First-principles data

We ran r2SCAN meta-GGA on an O atom (bonded to 2 Ga and 1 Zn; 3.18 Å from the defect) at interstitial H (charge -1; as H on metal; nearest metals Ga at 1.6 Å, Zn at 2.3 Å, Zn at 2.5 Å, In at 3.1 Å and Ga at 3.1 Å) in InGaZnO4 (amorphous, quench rate = 270 K/ps) (remark: not checked against measurements; a learned potential made the glass; usually not the lowest form at this charge; without the cell's charged background, about 0.2 eV higher per unit of positive charge; with the core hole its sign may differ) and found that its initial-state O 1s core-level shift (CLS) from the mean O binding energy in the defect-free film is -0.01 eV and its ΔEB(O 1s, initial state) with respect to the same site in the defect-free cell is -0.10 eV.
We ran r2SCAN meta-GGA on an O atom (bonded to 1 In, 1 Ga and 1 Zn; 3.02 Å from the defect) at interstitial H (charge -1; as H on metal; nearest metals Zn at 1.6 Å, Zn at 1.7 Å, Ga at 3.1 Å, In at 3.3 Å and In at 3.3 Å) in amorphous In-Ga-Zn oxide (In:Ga:Zn = 3:1:2) (remark: not checked against measurements; a learned potential made the glass; usually not the lowest form at this charge; without the cell's charged background, about 0.2 eV higher per unit of positive charge; with the core hole its sign may differ) and found that its initial-state O 1s core-level shift (CLS) from the mean O binding energy in the defect-free film is -0.19 eV and its ΔEB(O 1s, initial state) with respect to the same site in the defect-free cell is -0.19 eV.
We ran r2SCAN meta-GGA on an O atom (bonded to 1 In, 1 Ga and 2 Zn; 3.15 Å from the defect) at an O vacancy holding one H (charge -1; as H on metal; the missing O was bonded to 1 In, 1 Ga and 1 Zn; nearest metals Zn at 1.9 Å, In at 2.2 Å, Ga at 2.4 Å, Ga at 3.0 Å and Ga at 3.4 Å) in a-In–Ga–Zn–O with cation ratio In:Ga:Zn = 2:1:1 (remark: not checked against measurements; a learned potential made the glass; metals trap two of the electrons, and in HSE06 such forms are almost never as stable as charge +1; includes a lasting rearrangement of the glass; without the cell's charged background, about 0.2 eV higher per unit of positive charge; with the core hole its sign may differ) and found that its initial-state O 1s core-level shift (CLS) from the mean O binding energy in the defect-free film is -0.41 eV and its ΔEB(O 1s, initial state) with respect to the same site in the defect-free cell is -0.07 eV.
We ran r2SCAN meta-GGA on an O atom (bonded to 1 In, 1 Ga and 2 Zn; 2.87 Å from the defect) at interstitial H (charge +1; as a hydroxyl; nearest metals Zn at 2.4 Å, Zn at 2.5 Å, In at 2.6 Å, Zn at 2.7 Å and Zn at 3.0 Å) in amorphous In-Ga-Zn oxide (In:Ga:Zn = 1:3:2) (remark: not checked against measurements; a learned potential made the glass; without the cell's charged background, about 0.2 eV higher per unit of positive charge; with the core hole its sign may differ) and found that its initial-state O 1s core-level shift (CLS) from the mean O binding energy in the defect-free film is 0.17 eV and its ΔEB(O 1s, initial state) with respect to the same site in the defect-free cell is 0.10 eV.